DFT results

## a-GaZnO (Ga:Zn = 1:5), O atom (neighbours Zn at 1.92 Å (which has 4 O), Zn at 1.96 Å (4 O), Zn at 1.96 Å (4 O), Zn at 2.00 Å (4 O)), pristine structure from quench run 7, 1 eV line broadening, absolute energy scale set by the measured peak of ZnO
LAK with a full core hole on r2SCAN geometries results
remark: not checked against measurements; a learned potential made the glass
O K-edge absorption cross section at the 1st of 4 peaks: 0.91 Mb
O K-edge XAS intensity at the top of peak 2 of 4 (as a cross section): 1.07 Mb
O K-edge XANES intensity at the top of peak 3 of 4 (as a cross section): 0.46 Mb
oxygen K-edge X-ray absorption cross section at peak 4 of 4: 0.43 Mb

## amorphous multicomponent oxide with In, Ga and Zn cations in a mole ratio of 1:3:2, O atom (neighbours Ga at 1.86 Å (which has 4 O), Zn at 2.03 Å (4 O), Zn at 2.11 Å (4 O), In at 2.27 Å (6 O)), pristine structure from quench run 8, 1 eV line broadening, absolute energy scale set by the measured peak of ZnO
LAK with a full core hole on r2SCAN geometries results
remark: not checked against measurements; a learned potential made the glass
O K-edge absorption cross section at the 1st of 2 peaks: 1.60 Mb
O K-edge XAS intensity at the top of peak 2 of 2 (as a cross section): 0.38 Mb

## amorphous In-Ga-Zn oxide (In:Ga:Zn = 4:2:3), O atom (of a hydroxyl; neighbours In at 2.15 Å (which has 5 O), In at 2.34 Å (6 O), In at 2.52 Å (5 O); H at 0.978 Å; 0.98 Å from the defect) at interstitial H (charge +1; as a hydroxyl; nearest metals In at 2.6 Å, In at 2.7 Å, In at 2.8 Å, In at 2.9 Å and Ga at 3.1 Å), 1 eV broadening, energy scale calibrated to ZnO's measured peak
r2SCAN with half a core hole results
remark: not checked against measurements; a learned potential made the glass
O K-edge absorption cross section at the 1st of 3 peaks: 0.85 Mb
O K-edge XAS intensity at the top of peak 2 of 3 (as a cross section): 1.22 Mb
O K-edge XANES intensity at the top of peak 3 of 3 (as a cross section): 0.44 Mb

## a-GaZnO (Ga:Zn = 1:2), O atom (neighbours Ga at 1.83 Å (which has 4 O), Ga at 1.95 Å (5 O), Zn at 2.14 Å (4 O), Zn at 2.37 Å (5 O); 2.97 Å from the defect) at an O vacancy (charge +2; the missing O was bonded to 2 Ga and 1 Zn; nearest metals Zn at 2.8 Å, Ga at 2.9 Å, Ga at 3.0 Å, Zn at 3.0 Å and Ga at 3.3 Å), broadened by 1 eV, energy scale aligned to the experimental peak of ZnO
r2SCAN with a full core hole results
remark: not checked against measurements; a learned potential made the glass; includes a lasting rearrangement of the glass
O K-edge absorption cross section at the 1st of 3 peaks: 1.32 Mb
O K-edge XAS intensity at the top of peak 2 of 3 (as a cross section): 0.45 Mb
O K-edge XANES intensity at the top of peak 3 of 3 (as a cross section): 0.49 Mb

## amorphous multicomponent oxide with In, Ga and Zn cations in a mole ratio of 1:4:1, O atom (of a hydroxyl; neighbours Ga at 1.84 Å (which has 4 O), Zn at 2.05 Å (4 O); H at 0.981 Å; 0.98 Å from the defect) at interstitial H (charge +1; as a hydroxyl; nearest metals Ga at 2.4 Å, Zn at 2.5 Å, Ga at 3.1 Å, Ga at 3.2 Å and Ga at 3.3 Å), broadened by 1 eV, energy scale aligned to the experimental peak of ZnO
r2SCAN with a full core hole results
remark: not checked against measurements; a learned potential made the glass; includes a lasting rearrangement of the glass
O K-edge absorption cross section at the 1st of 2 peaks: 1.43 Mb
O K-edge XAS intensity at the top of peak 2 of 2 (as a cross section): 0.40 Mb

## a-InGaO (In:Ga = 1:5), O atom (neighbours Ga at 1.81 Å (which has 4 O), In at 2.15 Å (6 O), In at 2.15 Å (6 O)), pristine structure from quench run 5, 1 eV line broadening, absolute energy scale set by the measured peak of ZnO
r2SCAN with half a core hole results
remark: not checked against measurements; a learned potential made the glass
O K-edge absorption cross section at the 1st of 3 peaks: 1.01 Mb
O K-edge XAS intensity at the top of peak 2 of 3 (as a cross section): 0.95 Mb
O K-edge XANES intensity at the top of peak 3 of 3 (as a cross section): 1.15 Mb

## amorphous In-Ga-Zn oxide (In:Ga:Zn = 2:1:3), O atom (of a hydroxyl; neighbours Zn at 2.01 Å (which has 4 O), Ga at 2.19 Å (5 O), In at 2.21 Å (6 O); H at 0.980 Å; 0.98 Å from the defect) at interstitial H (charge +1; as a hydroxyl; nearest metals Zn at 2.3 Å, In at 2.3 Å, Zn at 2.4 Å, Ga at 2.7 Å and Zn at 3.0 Å), 1 eV broadening, energy scale calibrated to ZnO's measured peak
r2SCAN with a full core hole results
remark: not checked against measurements; a learned potential made the glass
O K-edge absorption cross section at the 1st of 3 peaks: 0.97 Mb
O K-edge XAS intensity at the top of peak 2 of 3 (as a cross section): 1.03 Mb
O K-edge XANES intensity at the top of peak 3 of 3 (as a cross section): 0.45 Mb

## a-InGaO (In:Ga = 2:1), O atom (neighbours Ga at 1.84 Å (which has 4 O), In at 2.18 Å (6 O), In at 2.20 Å (5 O); 2.19 Å from the defect) at an O vacancy (charge +2; the missing O was bonded to 2 In and 1 Ga; nearest metals In at 2.0 Å, In at 2.1 Å, Ga at 2.4 Å, In at 2.9 Å and Ga at 3.4 Å), broadened by 1 eV, energy scale aligned to the experimental peak of ZnO
r2SCAN with a full core hole results
remark: not checked against measurements; a learned potential made the glass; includes a lasting rearrangement of the glass
O K-edge absorption cross section at the 1st of 2 peaks: 1.17 Mb
O K-edge XAS intensity at the top of peak 2 of 2 (as a cross section): 0.76 Mb

## amorphous multicomponent oxide with In, Ga and Zn cations in a mole ratio of 2:3:1, O atom (neighbours Ga at 1.85 Å (which has 4 O), In at 2.09 Å (5 O), In at 2.14 Å (4 O); 2.57 Å from the defect) at an O vacancy (charge +2; the missing O was bonded to 3 In; nearest metals In at 2.2 Å, In at 2.4 Å, In at 2.7 Å, Ga at 2.8 Å and Zn at 3.3 Å), broadened by 1 eV, energy scale aligned to the experimental peak of ZnO
r2SCAN with a full core hole results
remark: not checked against measurements; a learned potential made the glass
O K-edge absorption cross section at the 1st of 3 peaks: 1.07 Mb
O K-edge XAS intensity at the top of peak 2 of 3 (as a cross section): 0.83 Mb
O K-edge XANES intensity at the top of peak 3 of 3 (as a cross section): 0.60 Mb

## amorphous multicomponent oxide with In, Ga and Zn cations in a mole ratio of 3:1:2, O atom (of a hydroxyl; neighbours In at 2.14 Å (which has 6 O), In at 2.31 Å (6 O), In at 2.46 Å (6 O); H at 0.977 Å; 0.98 Å from the defect) at interstitial H (charge +1; as a hydroxyl; nearest metals In at 2.6 Å, In at 2.7 Å, In at 2.8 Å, Ga at 2.8 Å and In at 2.9 Å), broadened by 1 eV, energy scale aligned to the experimental peak of ZnO
r2SCAN with half a core hole results
remark: not checked against measurements; a learned potential made the glass
O K-edge absorption cross section at the 1st of 3 peaks: 0.87 Mb
O K-edge XAS intensity at the top of peak 2 of 3 (as a cross section): 0.97 Mb
O K-edge XANES intensity at the top of peak 3 of 3 (as a cross section): 1.27 Mb

## amorphous multicomponent oxide with In, Ga and Zn cations in a mole ratio of 3:1:1, O atom (neighbours Zn at 1.87 Å (which has 4 O), Ga at 1.92 Å (6 O), In at 2.03 Å (6 O)), pristine structure from quench run 8, 1 eV line broadening, absolute energy scale set by the measured peak of ZnO
r2SCAN with half a core hole results
remark: not checked against measurements; a learned potential made the glass
O K-edge absorption cross section at the 1st of 4 peaks: 0.83 Mb
O K-edge XAS intensity at the top of peak 2 of 4 (as a cross section): 0.94 Mb
O K-edge XANES intensity at the top of peak 3 of 4 (as a cross section): 1.16 Mb
oxygen K-edge X-ray absorption cross section at peak 4 of 4: 0.38 Mb

## amorphous-phase InGaZnO₄, O atom (of a hydroxyl; neighbours In at 2.10 Å (which has 6 O), In at 2.14 Å (5 O); H at 0.995 Å; 1.0 Å from the defect) at interstitial H (charge +1; as a hydroxyl; nearest metals Zn at 2.6 Å, In at 2.6 Å, Ga at 2.6 Å, In at 2.7 Å and Zn at 2.8 Å), broadened by 1 eV, energy scale aligned to the experimental peak of ZnO
r2SCAN with half a core hole results
remark: not checked against measurements; a learned potential made the glass; includes a lasting rearrangement of the glass
O K-edge absorption cross section at the 1st of 2 peaks: 0.55 Mb
O K-edge XAS intensity at the top of peak 2 of 2 (as a cross section): 1.41 Mb

## a-InZnO (In:Zn = 1:2), O atom (of a hydroxyl; neighbours Zn at 2.03 Å (which has 5 O), Zn at 2.05 Å (4 O), In at 2.26 Å (6 O); H at 0.969 Å; 0.97 Å from the defect) at interstitial H (charge +1; as a hydroxyl; nearest metals Zn at 2.4 Å, Zn at 2.4 Å, Zn at 2.5 Å, Zn at 2.6 Å and In at 2.8 Å), broadened by 1 eV, energy scale aligned to the experimental peak of ZnO
r2SCAN with a full core hole results
remark: not checked against measurements; a learned potential made the glass
O K-edge absorption cross section at the 1st of 3 peaks: 0.97 Mb
O K-edge XAS intensity at the top of peak 2 of 3 (as a cross section): 0.94 Mb
O K-edge XANES intensity at the top of peak 3 of 3 (as a cross section): 1.24 Mb

## amorphous In-Ga-Zn oxide (In:Ga:Zn = 1:3:6), O atom (neighbours Zn at 1.92 Å (which has 4 O), Zn at 1.92 Å (4 O), Zn at 1.96 Å (4 O), In at 2.15 Å (6 O); 2.64 Å from the defect) at an O vacancy (charge +2; the missing O was bonded to 1 Ga and 2 Zn; nearest metals Zn at 2.3 Å, Zn at 2.4 Å, Ga at 2.5 Å, Zn at 2.9 Å and Ga at 3.0 Å), 1 eV broadening, energy scale calibrated to ZnO's measured peak
r2SCAN with a full core hole results
remark: not checked against measurements; a learned potential made the glass
O K-edge absorption cross section at the 1st of 3 peaks: 0.68 Mb
O K-edge XAS intensity at the top of peak 2 of 3 (as a cross section): 1.05 Mb
O K-edge XANES intensity at the top of peak 3 of 3 (as a cross section): 0.88 Mb

## a-GaZnO (Ga:Zn = 5:1), O atom (neighbours Ga at 1.81 Å (which has 4 O), Ga at 1.93 Å (5 O), Ga at 1.95 Å (5 O)), pristine structure from quench run 2, 1 eV line broadening, absolute energy scale set by the measured peak of ZnO
LAK with a full core hole on r2SCAN geometries results
remark: not checked against measurements; a learned potential made the glass
O K-edge absorption cross section at the 1st of 4 peaks: 1.17 Mb
O K-edge XAS intensity at the top of peak 2 of 4 (as a cross section): 0.92 Mb
O K-edge XANES intensity at the top of peak 3 of 4 (as a cross section): 0.58 Mb
oxygen K-edge X-ray absorption cross section at peak 4 of 4: 0.40 Mb

## amorphous multicomponent oxide with In, Ga and Zn cations in a mole ratio of 4:1:1, O atom (neighbours In at 2.03 Å (which has 5 O), In at 2.11 Å (5 O), In at 2.19 Å (4 O); 2.59 Å from the defect) at an O vacancy (charge +2; the missing O was bonded to 3 In; nearest metals In at 2.3 Å, In at 2.5 Å, In at 2.8 Å, In at 3.0 Å and In at 3.1 Å), broadened by 1 eV, energy scale aligned to the experimental peak of ZnO
LAK with a full core hole on r2SCAN geometries results
remark: not checked against measurements; a learned potential made the glass
O K-edge absorption cross section at the 1st of 3 peaks: 0.86 Mb
O K-edge XAS intensity at the top of peak 2 of 3 (as a cross section): 0.70 Mb
O K-edge XANES intensity at the top of peak 3 of 3 (as a cross section): 0.43 Mb

## amorphous Ga-Zn oxide (Ga:Zn = 2:1), O atom (neighbours Ga at 1.82 Å (which has 4 O), Ga at 1.95 Å (5 O), Zn at 1.98 Å (4 O)), defect-free, quenched sample 4, 1 eV broadening, energy scale calibrated to ZnO's measured peak
LAK with a full core hole on r2SCAN geometries results
remark: not checked against measurements; a learned potential made the glass
O K-edge absorption cross section at the 1st of 2 peaks: 1.00 Mb
O K-edge XAS intensity at the top of peak 2 of 2 (as a cross section): 0.78 Mb

## a-InZnO (In:Zn = 1:5), O atom (neighbours Zn at 1.90 Å (which has 4 O), Zn at 1.93 Å (4 O), Zn at 1.95 Å (4 O), Zn at 1.97 Å (4 O)), pristine structure from quench run 5, 1 eV line broadening, absolute energy scale set by the measured peak of ZnO
r2SCAN with a full core hole results
remark: not checked against measurements; a learned potential made the glass
O K-edge absorption cross section at the 1st of 3 peaks: 1.00 Mb
O K-edge XAS intensity at the top of peak 2 of 3 (as a cross section): 0.49 Mb
O K-edge XANES intensity at the top of peak 3 of 3 (as a cross section): 0.52 Mb

## a-GaZnO (Ga:Zn = 1:1), O atom (neighbours Ga at 1.83 Å (which has 4 O), Zn at 1.91 Å (4 O), Zn at 1.94 Å (3 O); 3.03 Å from the defect) at an O vacancy (charge 0; the missing O was bonded to 1 Ga and 2 Zn; nearest metals Ga at 1.5 Å, Zn at 1.6 Å, Zn at 1.8 Å, Zn at 2.9 Å and Zn at 3.8 Å), broadened by 1 eV, energy scale aligned to the experimental peak of ZnO
r2SCAN with half a core hole results
remark: not checked against measurements; a learned potential made the glass
O K-edge absorption cross section at the 1st of 2 peaks: 1.02 Mb
O K-edge XAS intensity at the top of peak 2 of 2 (as a cross section): 0.87 Mb

## amorphous In-Ga oxide (In:Ga = 1:2), O atom (neighbours Ga at 1.83 Å (which has 4 O), Ga at 2.04 Å (5 O), Ga at 2.06 Å (5 O), Ga at 2.10 Å (5 O)), defect-free, quenched sample 8, 1 eV broadening, energy scale calibrated to ZnO's measured peak
r2SCAN with half a core hole results
remark: not checked against measurements; a learned potential made the glass
O K-edge absorption cross section at the 1st of 2 peaks: 1.03 Mb
O K-edge XAS intensity at the top of peak 2 of 2 (as a cross section): 1.01 Mb

## a-InZnO (In:Zn = 5:1), O atom (neighbours In at 2.03 Å (which has 6 O), In at 2.04 Å (5 O), In at 2.10 Å (5 O)), pristine structure from quench run 3, 1 eV line broadening, absolute energy scale set by the measured peak of ZnO
r2SCAN with a full core hole results
remark: not checked against measurements; a learned potential made the glass
O K-edge absorption cross section at the 1st of 3 peaks: 0.99 Mb
O K-edge XAS intensity at the top of peak 2 of 3 (as a cross section): 0.87 Mb
O K-edge XANES intensity at the top of peak 3 of 3 (as a cross section): 0.41 Mb

## amorphous Ga2O3, O atom (neighbours Ga at 1.83 Å (which has 4 O), Ga at 2.01 Å (5 O), Ga at 2.10 Å (5 O); 2.22 Å from the defect) at an O vacancy (charge +2; the missing O was bonded to 3 Ga; nearest metals Ga at 1.8 Å, Ga at 2.5 Å, Ga at 2.5 Å, Ga at 2.5 Å and Ga at 3.1 Å), 1 eV broadening, energy scale calibrated to ZnO's measured peak
LAK with a full core hole on r2SCAN geometries results
remark: not checked against measurements; a learned potential made the glass; includes a lasting rearrangement of the glass
O K-edge absorption cross section at the 1st of 4 peaks: 1.03 Mb
O K-edge XAS intensity at the top of peak 2 of 4 (as a cross section): 1.03 Mb
O K-edge XANES intensity at the top of peak 3 of 4 (as a cross section): 0.78 Mb
oxygen K-edge X-ray absorption cross section at peak 4 of 4: 0.36 Mb

## a-InZnO (In:Zn = 2:1), mean spectrum of 8 random O atoms, pristine structure from quench run 8, 1 eV line broadening, absolute energy scale set by the measured peak of ZnO
r2SCAN with half a core hole results
remark: not checked against measurements; a learned potential made the glass
O K-edge absorption cross section at the 1st of 2 peaks: 0.84 Mb
O K-edge XAS intensity at the top of peak 2 of 2 (as a cross section): 0.93 Mb

## amorphous In-Zn oxide (In:Zn = 1:3), O atom (neighbours Zn at 1.98 Å (which has 4 O), Zn at 1.98 Å (4 O), In at 2.07 Å (5 O), Zn at 2.14 Å (5 O)), defect-free, quenched sample 4, 1 eV broadening, energy scale calibrated to ZnO's measured peak
r2SCAN with half a core hole results
remark: not checked against measurements; a learned potential made the glass
O K-edge absorption cross section at the 1st of 3 peaks: 0.99 Mb
O K-edge XAS intensity at the top of peak 2 of 3 (as a cross section): 1.07 Mb
O K-edge XANES intensity at the top of peak 3 of 3 (as a cross section): 0.83 Mb